Computed values

Formula	Space group	Case	Theory	Remark	Result
aluminum nitride	F-43m, no. 216	vacancy on the N sublattice at the (111) intrinsic SF, charge state +1	r²SCAN (VASP)	not checked against measurements; uncertain by about 0.02 eV from the potential step across the fault	dopant segregation energy at the site closest to the fault plane, taken from the side of the polar fault with the lower dopant energy, negative values meaning segregation is favored 0.332 eV; dopant segregation energy at the most favorable site near the fault, taken from the side of the polar fault with the lower dopant energy, negative values meaning segregation is favored 0.007 eV
COS(ads) on a-Al2O3, OH site density 7.2 /nm²	-	0.90 intact molecules per nm²	HSE06-D3//r²SCAN+rVV10	not checked against measurements; one small patch, and a learned potential made the glass; the surface is metastable, as it has a lower form	adsorption energy, negative when adsorption is favourable -0.51 eV
palladium	Fm-3m, no. 225	(111)[11-2] shear loading, all other σij = 0	r²SCAN	a lower, probably false magnetic state was set aside	stored elastic energy under 1.4% shear deformation 0.2 meV/atom; stored elastic energy under 3.5% shear deformation 1.4 meV/atom; stored elastic energy under 5.2% shear deformation 2.9 meV/atom; stored elastic energy under 7% shear deformation 4.6 meV/atom; stored elastic energy under 10.5% shear deformation 8.4 meV/atom; stored elastic energy under 14% shear deformation 12.8 meV/atom
Al0.25Ga0.75N(10-10) surface without adsorbates	-	reaction NH3(g) → NH2* + H* (dissociative adsorption; NH2 goes to the Ga atom and H to the N atom) at two bonded surface atoms (bare Ga and bare N), A = 1.29 nm² per surface cell	rev-vdW-DF2//r²SCAN+rVV10	not checked against measurements; one random arrangement of the alloy	reaction energy with the separated reactants as the zero of energy, to the product -1.94 eV
the gas-phase dissociative electron attachment e⁻ + Mo(iPrCp)H → Mo(iPrCp) + H⁻	-	-	ωB97M-V//ωB97X-D3(BJ)	not checked against measurements; a ground state's spin is unsure	thermochemical threshold at 0 K 2.44 eV
reaction CH3C(O)NCH* + O* → CH3C(O)NC* + OH* on the Co(0001) surface	-	-	harmonic transition-state theory on optB88-vdW//rev-vdW-DF2	the same calculation in rev-vdW-DF2 missed its lab check on barriers; a lower path, on which other bonds change too, may exist	200 °C forward rate constant per site at unit coverages, log10(k/s⁻¹) -1.0; 300 °C forward rate constant per site at unit coverages, log10(k/s⁻¹) 1.6; 400 °C forward rate constant per site at unit coverages, log10(k/s⁻¹) 3.4; log10(k_rev/s⁻¹) at 300 °C, per site at unit coverages 0.6
B-O bond cleavage in BF2-OSi(OH)3 (a borosilicate glass cluster model) by F⁻ in aqueous solution	-	with 3 extra explicit water molecules and 1 M etchant, via an associative route	LC-ωPBE-D3(BJ)/SMD//B3LYP-D4	this method missed its lab check	Gibbs free energy of association of the separated reactants into the reactant complex at 25 °C 20.5 kJ/mol; relative free energy ΔG of the adduct IM1 at 25 °C (separated reactants taken as zero) -46.5 kJ/mol; Gibbs free energy of the second transition state (H transfer) relative to the separated reactants at 25 °C 24.6 kJ/mol; ΔG(separated reactants → adduct Int2) at 25 °C -1.5 kJ/mol; Gibbs energy of the third transition state relative to the separated reactants (B-F forms and B-O breaks, 25 °C) 62.1 kJ/mol; relative Gibbs energy of the post-reaction complex (25 °C, separated reactants as zero) -63.1 kJ/mol
amorphous InGaZnO4 (cooled at 270 K/ps)	-	Zn atom (bonded to 4 O; 1.78 Å from the defect) at an O vacancy holding one H (charge +1; as H on metal; the missing O was bonded to 1 In and 2 Zn; nearest metals Zn at 1.8 Å, In at 2.2 Å, Zn at 2.3 Å, In at 2.8 Å and Ga at 3.1 Å)	LAK on r²SCAN geometries	such values missed their lab check; a learned potential made the glass; includes a lasting rearrangement of the glass	⁶⁷Zn C_Q -20.3 MHz
CH3CH2CH3 on Al/Rh-terminated RhAl(110)	-	-	r²SCAN+rVV10//rev-vdW-DF2	the same calculation in rev-vdW-DF2 missed its lab check on binding energies	G_ads (harmonic), 10 Pa, 200 °C 0.62 eV; G_ads (harmonic), 10 Pa, 300 °C 0.84 eV; G_ads (harmonic), 10 Pa, 400 °C 1.06 eV
reaction between adsorbed Si2H6 and adsorbed Cl giving adsorbed SiH3SiH2 and adsorbed HCl on Si-terminated C49-TiSi2(021) (indexed with a < c < b)	-	-	r²SCAN+rVV10//rev-vdW-DF2	not checked against measurements	ΔEr (each adsorbed species calculated separately) 0.48 eV
scission of a ring bond in cyclo[CCCH2CHCCCHCH2]*, yielding CCHCH2CCCH2CHC*, on Ir(211)	-	-	rev-vdW-DF2	not checked against measurements	ΔEr (each adsorbed species calculated separately) -0.18 eV
N_S in free-standing monolayer 2H-MoS2 under 4% biaxial tensile strain	-	-	HSE	such sites, shapes and spins missed their lab check	overall spin moment when the charge is +1 0.0 μB; nearest-neighbour N–Mo distance in charge state +1 1.99 Å; net Bader charge of N in the +1 charge state -1.14 e; overall spin moment when the charge is 0 1 μB; nearest-neighbour N–Mo distance in charge state 0 2.01 Å; net Bader charge of N in the 0 charge state -1.13 e